When the initial uptake of bis(ethylcyclopentadienyl)ruthenium after the inhibitor benzotriazole (100 Pa; a full layer wherever it stays) on clean Ru(0001) vs. SiOCH modelled as methylated a-SiO2 with 2.8 Si-CH3/nm² and 1.4 OH/nm² (partial pressure of the precursor: 10 Pa) is calculated with transition-state theory on optB88-vdW//r²SCAN+rVV10 (no better than guessing on published processes) (remark: r2SCAN+rVV10 missed its lab check on sticking probabilities; first steps on ideal surfaces, not a film's selectivity; one patch of a glass that a learned potential made; the limits are for a further step that takes 1 s or no time; the slab may have a lower form; this approach missed its lab check on selectivity; uptake on Ru(0001) may be too high; uptake on SiOCH may be too high), the lower limit of log10 of the uptake rate on Ru(0001) over that on SiOCH (150 °C) is 14.4 and the upper limit of log10 of the uptake rate on Ru(0001) over that on SiOCH (150 °C) is 18.1.